Computed values

Task: estimate the r2SCAN+rVV10 result for Na3Cd14RhTe16 (C2, #5).
Answer: incompressibility 39 GPa